formula  theory  breaking Al-Cl bond distance at the TS [Å]  magnitude of the TS imaginary frequency with the slab atoms held fixed [1/cm]  net Bader charge on the adsorbate in the activated complex [e]  change in forward activation energy on including zero-point energy [eV]
AlCl3* → AlCl2* + Cl* on Al/Cu-terminated θ-CuAl2(101)  rev-vdW-DF2  3.07  78  -0.40  -0.01